## molybdenum oxydichloride (MoOCl2) [No. 12]
HSE06+D3 results
energy of formation: -1.34 eV/atom
experimental value: formation enthalpy = -126 kcal/mol (298 K)